When Cu-exchanged B-FER zeolite with 0 Ge is calculated with PBE-D3, the CO binding strength is 171 kJ/mol, the CO2 binding strength is 40.9 kJ/mol, the volumetric mass density is 1.96 g/cc and the restricting pore diameter is 3.3 Å.